{"compound": "GaN(10-10), with one OH on each top Ga and one H on each top N", "system": "recoil ejection of NH from the surface, kick along the outward normal to the group NH as a whole, which has 3 N-Ga bonds to the surface and whose N lies 2.22 Å below the highest atom, 0.99 nm² cell at 0 K, one trajectory after a recoil of 8.318 eV", "method": "r2SCAN molecular dynamics", "NH restoring force (t = 5.36 fs) [eV/Å]": 5.36, "NH restoring force (t = 11.88 fs) [eV/Å]": 6.65, "NH restoring force (t = 20.65 fs) [eV/Å]": 3.24, "NH restoring force (t = 36.99 fs) [eV/Å]": 0.18, "NH restoring force (t = 55.36 fs) [eV/Å]": 0.68, "NH restoring force (t = 80.17 fs) [eV/Å]": 0.25}